First-principles data

At the MACE-MPA-0 (machine-learned potential) level, SrC4O4 (I41/amd) shows a mean atomic volume of 15.7 Å3/atom.
At the MACE-MPA-0 (machine-learned potential) level, magnesium copper indium selenide (Mg2CuInSe4) (P1) (P1 ordering, 54% unlike pairs) shows a mean atomic volume of 26.2 Å3/atom.